DFT results

When a (110) slab of Sc₃RuPd₂ intermetallic (P4/mmm) (9.1 Å thick film) is calculated with DFT (r2SCAN), the mean nearest-neighbour (NN) spacing is 2.719 Å, the slab thickness d between the centres of the outermost atoms is 6.978 Å and the smallest interatomic separation is 2.628 Å.
When ordered Cd₀.₈Hg₀.₂Se₀.₂Te₀.₈ (Cm) is calculated with Stillinger-Weber (force field), the min. optical phonon freq. at Γ (imag. as negative) is 28.30 cm⁻¹.
We ran HSE03 on CrGeO₄(100) surface (I4₁md) (9.3 Å thick film) and found that its ionisation energy is 7.19 eV.
We ran PBEsol+DMFT on the (110) surface of Cs2TlMnCl6 (Fm-3m) (11.2 Å film) and found that its maximum long-time d-shell magnetic moment in the paramagnetic phase is 4.810 μ_B and its largest instantaneous d-shell moment m_inst is 4.829 μ_B.